polar orthorhombic (Pca21) HfO2 with Nd on 6.25% of the cation sites and compensating vacancies on 1.56% of the O sites, clamped to the polar phase's (111) plane at 0% biaxial strain, in its own lowest orientation, one quasi-random Hf30Nd2O63 cell
functional: r2SCAN+rVV10
average Bader charge per Nd atom: 2.20 e
average Bader charge per Hf atom: 2.73 e
average Bader charge per O atom: -1.37 e